Computed values

At the r²SCAN+D3(BJ) level, WMoS2Se2 (space group Pm) shows an a-axis length of 5.595 Å, a length of lattice vector b of 3.237 Å, a lattice constant c of 12.78 Å, a density of 7.200 g/cc, an avg. NN distance r_NN of 2.440 Å and a cell angle beta (conventional cell) of 90.92 °.
According to PBE+D3(BJ), ZnIn2Te3Se (space group Cm) has a directionally averaged hole effective mass (harmonic mean) of 0.172 m0 and a formation energy referenced to the I-42m phases of ZnIn2Se4 and ZnIn2Te4 of 7.686 meV per atom.
At the RPBE level, the (10-10) surface of wurtzite AlN (space group P63mc) (10.8 Å film) (remark: doubtful: it includes the strain energy of another functional's geometry) shows an E_surf of 2.04 J/m^2.
According to GGA-PBEsol, AuCu2Sn (110) (space group Cmcm) (d_slab = 10.0 Å) has an avg. NN distance r_NN of 2.593 Å, a film thickness t from the outermost nuclear positions of 8.597 Å and a minimum interatomic distance of 2.469 Å.